Computed values

Calculations on trigonal Cd1 Se3 Te3 Zn5 (space group P3m1) with PBE+U yield an average volume per atom of 27.0 Å3/atom.
Calculations on trigonal ordered HgGa$_{0.5}$Al$_{0.5}$O$_{2}$ (space group P$\bar{3}$m1) with DFT (LDA) (remark: doubtful: it includes the strain energy of another functional's geometry) yield a formation energy of -1.75 eV atom⁻¹.
Calculations on tetragonal Ba3 Sn2 (space group P4$_{3}$2$_{1}$2) (uniaxial strain ε = +0.5% along [001]) with PET-MAD-S 1.6 (machine-learned potential) yield an average volume per atom of 39.7 Å3/atom.
Calculations on 2H-WSe2 (space group P63/mmc) (-1.5% biaxial strain in the (0001) plane) with rev-vdW-DF2 yield a lowest zone-centre optic mode frequency (negative when imaginary) of 14.88 cm-1.
Calculations on monoclinic Ni3 Pd1 Si4 (space group Pm) (uniaxial strain ε = -0.5% along [100]) with DFT-PBE yield a length of lattice vector a of 5.285 Å, a b of 3.378 Å, a c-axis lattice parameter of 5.797 Å, a ρ of 6.335 g cm⁻³, an average nearest-neighbour interatomic distance of 2.321 Å and a shortest Ni nearest-neighbour distance of 2.257 Å.
With optB88-vdW, we obtain for PtTiSi (space group F-43m) a ⟨v$_{F}$⟩ of 1.879 10⁵ m/s and a largest local spin magnetic moment μ$_{spin}$ of 0.193 Bohr magnetons.
Calculations on rhombohedral ordered CoGe$_{0.25}$Si$_{0.75}$ (space group R3) (at p = 2.5 GPa) with DFT-r2SCAN yield an average volume per atom of 10.9 Å3/atom.
With LAK, we obtain for tetragonal Nb1 O2 S1 Sr1 (space group P4/mmm) a theoretical E$_{gap}$ of 0.00 eV.
Calculations on monoclinic ordered MgSn$_{0.5}$Si$_{0.5}$N$_{2}$ (space group C2) ((001) biaxial strain, ε = +2.4%) with DFT-PBE yield a conduction-band effective mass of 0.24 m0.
With DFT-PBE, we obtain for tetragonal ordered BaZr$_{0.5}$Ti$_{0.5}$O$_{3}$ (space group P4mm) a B$_{0}$ of 134 GPa.
With DFT-PBEsol, we obtain for hexagonal Al1 In1 S3 (space group P6$_{3}$/mmc) (uniaxial strain ε = -0.5% along [11$\bar{2}$0]) an average volume per atom of 20.4 Å3/atom.
With DFT-r2SCAN, we obtain for tetragonal C1 Hf1 N1 V1 (space group P4/mmm) (remark: doubtful: the run may have ended in a false, metastable or unconverged electronic or spin state) a magnetization M of 0.00 Bohr magnetons per atom.